Ba3ZrTi2O9 in P-3m1, electrons by r²SCAN + SOC => Seebeck coefficient at 600 K and a carrier concentration of 1e+18 cm⁻³ -719 μV/K, Seebeck coefficient at 600 K and a carrier concentration of 1e+19 cm⁻³ -521 μV/K, Seebeck coefficient at 600 K and a carrier concentration of 1e+20 cm⁻³ -325 μV/K, Seebeck coefficient at 600 K and a carrier concentration of 1e+21 cm⁻³ -145 μV/K
SrTeO₃ (strontium tellurite) in P2₁/c, mobile holes (h⁺) by HSE06 + SOC => Seebeck coefficient at 600 K and a carrier concentration of 1e+18 cm⁻³ 802 μV/K, Seebeck coefficient at 600 K and a carrier concentration of 1e+19 cm⁻³ 603 μV/K, Seebeck coefficient at 600 K and a carrier concentration of 1e+20 cm⁻³ 405 μV/K, Seebeck coefficient at 600 K and a carrier concentration of 1e+21 cm⁻³ 204 μV/K
maleevite (BaSi₂B₂O₈), mobile holes (h⁺) by HSE06 + SOC (remark: The holes are so heavy that they may hop rather than move in bands, which the calculation assumes) => Seebeck coefficient at 600 K and a carrier concentration of 1e+18 cm⁻³ 797 μV/K, Seebeck coefficient at 600 K and a carrier concentration of 1e+19 cm⁻³ 599 μV/K, Seebeck coefficient at 600 K and a carrier concentration of 1e+20 cm⁻³ 400 μV/K, Seebeck coefficient at 600 K and a carrier concentration of 1e+21 cm⁻³ 199 μV/K
LiLa4CuO8 in Cmmm, holes by r²SCAN + SOC (remark: The undoped crystal's own electrons and holes change the coefficient by 10 μV/K or more up to 10¹⁹ per cm³ at 900 K, and the second set's often at heavier doping and lower temperature too. Those values hang on the gap, and on giving electrons and holes the same relaxation time. r2SCAN usually makes a gap too narrow. HSE06 gives these bands a gap of 2.64 eV) => Seebeck coefficient at 600 K and a carrier concentration of 1e+18 cm⁻³ 735 μV/K, Seebeck coefficient at 600 K and a carrier concentration of 1e+19 cm⁻³ 537 μV/K, Seebeck coefficient at 600 K and a carrier concentration of 1e+20 cm⁻³ 338 μV/K, Seebeck coefficient at 600 K and a carrier concentration of 1e+21 cm⁻³ 142 μV/K
Ge₂Sb₂Se₅ in P3̄m1, mobile holes (h⁺) by r²SCAN + SOC (remark: The undoped crystal's own electrons and holes change the coefficient by 10 μV/K or more up to 10¹⁸ per cm³ at 600 K and up to 10¹⁹ at 900 K, and the second set's often at heavier doping and lower temperature too. Those values hang on the gap, and on giving electrons and holes the same relaxation time. r2SCAN usually makes a gap too narrow. HSE06 gives these bands a gap of 0.38 eV) => Seebeck coefficient at 600 K and a carrier concentration of 1e+18 cm⁻³ 246 μV/K, Seebeck coefficient at 600 K and a carrier concentration of 1e+19 cm⁻³ 334 μV/K, Seebeck coefficient at 600 K and a carrier concentration of 1e+20 cm⁻³ 202 μV/K, Seebeck coefficient at 600 K and a carrier concentration of 1e+21 cm⁻³ 83 μV/K
LaCuMg₂S₄ in Cmcm, mobile holes (h⁺) by r²SCAN + SOC => Seebeck coefficient at 600 K and a carrier concentration of 1e+18 cm⁻³ 640 μV/K, Seebeck coefficient at 600 K and a carrier concentration of 1e+19 cm⁻³ 443 μV/K, Seebeck coefficient at 600 K and a carrier concentration of 1e+20 cm⁻³ 256 μV/K, Seebeck coefficient at 600 K and a carrier concentration of 1e+21 cm⁻³ 106 μV/K
Nb2MoO8 in P1, holes by HSE06 + SOC => Seebeck coefficient at 600 K and a carrier concentration of 1e+18 cm⁻³ 739 μV/K, Seebeck coefficient at 600 K and a carrier concentration of 1e+19 cm⁻³ 541 μV/K, Seebeck coefficient at 600 K and a carrier concentration of 1e+20 cm⁻³ 344 μV/K, Seebeck coefficient at 600 K and a carrier concentration of 1e+21 cm⁻³ 157 μV/K
NH₄LiBeF₄ in Pna2₁, mobile holes (h⁺) by HSE06 + SOC (remark: The holes are so heavy that they may hop rather than move in bands, which the calculation assumes) => Seebeck coefficient at 600 K and a carrier concentration of 1e+18 cm⁻³ 844 μV/K, Seebeck coefficient at 600 K and a carrier concentration of 1e+19 cm⁻³ 646 μV/K, Seebeck coefficient at 600 K and a carrier concentration of 1e+20 cm⁻³ 447 μV/K, Seebeck coefficient at 600 K and a carrier concentration of 1e+21 cm⁻³ 248 μV/K
RbAu(SO4)2 in P-1, electrons by HSE06 + SOC (remark: The electrons are so heavy that they may hop rather than move in bands, which the calculation assumes) => Seebeck coefficient at 600 K and a carrier concentration of 1e+18 cm⁻³ -811 μV/K, Seebeck coefficient at 600 K and a carrier concentration of 1e+19 cm⁻³ -613 μV/K, Seebeck coefficient at 600 K and a carrier concentration of 1e+20 cm⁻³ -414 μV/K, Seebeck coefficient at 600 K and a carrier concentration of 1e+21 cm⁻³ -210 μV/K
Cs₄CaMg₃F₁₂ in R3̄m, mobile holes (h⁺) by r²SCAN + SOC (remark: The holes are so heavy that they may hop rather than move in bands, which the calculation assumes) => Seebeck coefficient at 600 K and a carrier concentration of 1e+18 cm⁻³ 857 μV/K, Seebeck coefficient at 600 K and a carrier concentration of 1e+19 cm⁻³ 659 μV/K, Seebeck coefficient at 600 K and a carrier concentration of 1e+20 cm⁻³ 460 μV/K, Seebeck coefficient at 600 K and a carrier concentration of 1e+21 cm⁻³ 261 μV/K
Lu₂Si₂O₇ (lutetium disilicate) in P4₃2₁2, conduction-band electrons by r²SCAN + SOC => Seebeck coefficient at 600 K and a carrier concentration of 1e+18 cm⁻³ -491 μV/K, Seebeck coefficient at 600 K and a carrier concentration of 1e+19 cm⁻³ -296 μV/K, Seebeck coefficient at 600 K and a carrier concentration of 1e+20 cm⁻³ -123 μV/K, Seebeck coefficient at 600 K and a carrier concentration of 1e+21 cm⁻³ -41 μV/K
Al₂SbAs in P4̄m2, mobile holes (h⁺) by r²SCAN + SOC (remark: The undoped crystal's own electrons and holes change the coefficient by 10 μV/K or more up to 10¹⁸ per cm³ at 900 K, and the second set's often at heavier doping and lower temperature too. Those values hang on the gap, and on giving electrons and holes the same relaxation time. r2SCAN usually makes a gap too narrow. HSE06 gives these bands a gap of 1.14 eV) => Seebeck coefficient at 600 K and a carrier concentration of 1e+18 cm⁻³ 534 μV/K, Seebeck coefficient at 600 K and a carrier concentration of 1e+19 cm⁻³ 343 μV/K, Seebeck coefficient at 600 K and a carrier concentration of 1e+20 cm⁻³ 184 μV/K, Seebeck coefficient at 600 K and a carrier concentration of 1e+21 cm⁻³ 77 μV/K
Sr₄Al₆WO₁₆ in I4̄3m, conduction-band electrons by r²SCAN + SOC => Seebeck coefficient at 600 K and a carrier concentration of 1e+18 cm⁻³ -510 μV/K, Seebeck coefficient at 600 K and a carrier concentration of 1e+19 cm⁻³ -314 μV/K, Seebeck coefficient at 600 K and a carrier concentration of 1e+20 cm⁻³ -136 μV/K, Seebeck coefficient at 600 K and a carrier concentration of 1e+21 cm⁻³ -14 μV/K
Sr₅Si₂N₆ in C2/c, conduction-band electrons by r²SCAN + SOC => Seebeck coefficient at 600 K and a carrier concentration of 1e+18 cm⁻³ -475 μV/K, Seebeck coefficient at 600 K and a carrier concentration of 1e+19 cm⁻³ -280 μV/K, Seebeck coefficient at 600 K and a carrier concentration of 1e+20 cm⁻³ -108 μV/K
Ca₄PNSe in Cmcm, mobile holes (h⁺) by HSE06 + SOC => Seebeck coefficient at 600 K and a carrier concentration of 1e+18 cm⁻³ 572 μV/K, Seebeck coefficient at 600 K and a carrier concentration of 1e+19 cm⁻³ 376 μV/K, Seebeck coefficient at 600 K and a carrier concentration of 1e+20 cm⁻³ 196 μV/K, Seebeck coefficient at 600 K and a carrier concentration of 1e+21 cm⁻³ 79 μV/K
Ba₃Y(BO₃)₃ in R3̄, conduction-band electrons by r²SCAN + SOC => Seebeck coefficient at 600 K and a carrier concentration of 1e+18 cm⁻³ -707 μV/K, Seebeck coefficient at 600 K and a carrier concentration of 1e+19 cm⁻³ -508 μV/K, Seebeck coefficient at 600 K and a carrier concentration of 1e+20 cm⁻³ -312 μV/K, Seebeck coefficient at 600 K and a carrier concentration of 1e+21 cm⁻³ -128 μV/K
Cu₂ZnSiTe₂Se₂ in Fmm2, conduction-band electrons by HSE06 + SOC => Seebeck coefficient at 600 K and a carrier concentration of 1e+18 cm⁻³ -427 μV/K, Seebeck coefficient at 600 K and a carrier concentration of 1e+19 cm⁻³ -239 μV/K, Seebeck coefficient at 600 K and a carrier concentration of 1e+20 cm⁻³ -99 μV/K
Sr3GaN3 in P63/m, holes by r²SCAN + SOC (remark: The undoped crystal's own electrons and holes change the coefficient by 10 μV/K or more up to 10¹⁹ per cm³ at 900 K, and the second set's often at heavier doping and lower temperature too. Those values, of which some even have their sign reversed, hang on the gap, and on giving electrons and holes the same relaxation time. r2SCAN usually makes a gap too narrow. HSE06 gives these bands a gap of 1.43 eV) => Seebeck coefficient at 600 K and a carrier concentration of 1e+18 cm⁻³ 776 μV/K, Seebeck coefficient at 600 K and a carrier concentration of 1e+19 cm⁻³ 583 μV/K, Seebeck coefficient at 600 K and a carrier concentration of 1e+20 cm⁻³ 385 μV/K, Seebeck coefficient at 600 K and a carrier concentration of 1e+21 cm⁻³ 192 μV/K
SrAl₂O₄ (strontium monoaluminate) in P2₁, mobile holes (h⁺) by r²SCAN + SOC (remark: The holes are so heavy that they may hop rather than move in bands, which the calculation assumes) => Seebeck coefficient at 600 K and a carrier concentration of 1e+18 cm⁻³ 779 μV/K, Seebeck coefficient at 600 K and a carrier concentration of 1e+19 cm⁻³ 580 μV/K, Seebeck coefficient at 600 K and a carrier concentration of 1e+20 cm⁻³ 383 μV/K, Seebeck coefficient at 600 K and a carrier concentration of 1e+21 cm⁻³ 191 μV/K
Ba₆Sc₂W₃O₁₈ in R3̄m, conduction-band electrons by r²SCAN + SOC => Seebeck coefficient at 600 K and a carrier concentration of 1e+18 cm⁻³ -764 μV/K, Seebeck coefficient at 600 K and a carrier concentration of 1e+19 cm⁻³ -566 μV/K, Seebeck coefficient at 600 K and a carrier concentration of 1e+20 cm⁻³ -367 μV/K, Seebeck coefficient at 600 K and a carrier concentration of 1e+21 cm⁻³ -163 μV/K
defect chalcopyrite zinc gallium sulfide, conduction-band electrons by HSE06 + SOC => Seebeck coefficient at 600 K and a carrier concentration of 1e+18 cm⁻³ -405 μV/K, Seebeck coefficient at 600 K and a carrier concentration of 1e+19 cm⁻³ -215 μV/K, Seebeck coefficient at 600 K and a carrier concentration of 1e+20 cm⁻³ -76 μV/K
anti-CdCl2-type dicesium oxide in R3̄m, conduction-band electrons by r²SCAN + SOC => Seebeck coefficient at 600 K and a carrier concentration of 1e+18 cm⁻³ -460 μV/K, Seebeck coefficient at 600 K and a carrier concentration of 1e+19 cm⁻³ -266 μV/K, Seebeck coefficient at 600 K and a carrier concentration of 1e+20 cm⁻³ -102 μV/K
LiGaCl₄ (lithium tetrachlorogallate) in P2₁/c, mobile holes (h⁺) by HSE06 + SOC (remark: The holes are so heavy that they may hop rather than move in bands, which the calculation assumes) => Seebeck coefficient at 600 K and a carrier concentration of 1e+18 cm⁻³ 797 μV/K, Seebeck coefficient at 600 K and a carrier concentration of 1e+19 cm⁻³ 598 μV/K, Seebeck coefficient at 600 K and a carrier concentration of 1e+20 cm⁻³ 401 μV/K, Seebeck coefficient at 600 K and a carrier concentration of 1e+21 cm⁻³ 208 μV/K
Cs₂NaSmCl₆ in Fm3̄m, conduction-band electrons by HSE => Seebeck coefficient at 600 K and a carrier concentration of 1e+18 cm⁻³ -746 μV/K, Seebeck coefficient at 600 K and a carrier concentration of 1e+19 cm⁻³ -548 μV/K, Seebeck coefficient at 600 K and a carrier concentration of 1e+20 cm⁻³ -350 μV/K, Seebeck coefficient at 600 K and a carrier concentration of 1e+21 cm⁻³ -164 μV/K